Calculated properties

| crystal | symmetry | case | method | remark | result |
|---|---|---|---|---|---|
| KLaO2 | P63/mmc | - | optPBE-vdW | - | E_f -2.9 eV atom⁻¹ |
| Ti₂AlCu intermetallic | #123 | in the Ti₂AlAg lattice | DFT-PBEsol | - | minimum optical phonon frequency ω_min at the Γ point (imaginary modes negative) 138.7 cm^-1 |
| calcium silver antimonide Ca₂AgSb | #225 | - | DFT (LDA) | - | bulk modulus B0 50 GPa |
| Sn₂SiGe₃ | #8 | - | hybrid DFT (HSE06) | - | bulk modulus B0 64 GPa |
| BaAgSi3 | I4mm | - | SevenNet-0 (machine-learned potential) | - | bulk modulus B0 65 GPa |
| Cd4SeTe3 | I-42m | - | DFT-PBEsol | doubtful | average high-frequency dielectric constant 8.977; long-wavelength index of refraction (isotropic average) 2.996 |
| Cs2NaIrCl6 | Fm-3m | - | DFT (r2SCAN) | - | atomic volume 27 Å^3/atom |
| NbFe₄Pd intermetallic | #216 | - | HISS | - | theoretical bandgap 0.0 eV |
| MgAgAl₄ intermetallic | #12 | +0.8% (001) biaxial strain | EAM (force field) | - | atomic volume 18 Å^3/atom |
| ZrSi₂C₃ | #44 | uniaxial strain ∥ [010]: +3% | DFT (r2SCAN) | - | theoretical lowest direct bandgap 0.503 eV |
| scandium indium nitride ScIn₂N₃ | #164 | - | DFT-PBEsol | - | E_f -0.6 eV atom⁻¹ |
| hafnium palladium copper silicide HfPdCuSi₂ | #119 | - | r²SCAN+SOC | - | E_f -0.6 eV atom⁻¹ |
| lithium gallium telluride LiGaTe₂ | #115 | - | DFT-PBEsol | - | bulk modulus B0 32 GPa |
| Pb3SrNb2O9 | P-3m1 | - | DFT-PBEsol | - | atomic volume 16 Å^3/atom |
| Ba2SnSbO6 | Fm-3m | - | MACE-MPA-0 (machine-learned potential) | - | speed of sound (longitudinal, polycrystalline) 5.760 km s⁻¹; polycrystalline shear wave velocity 3.426 km s⁻¹; Debye temperature from elastic constants 455.7 K |
| Cd₆SSe₅ | #12 | - | DFT-PBEsol | - | average distance from the Cd site to its 6 nearest neighbors 2.796 angstrom |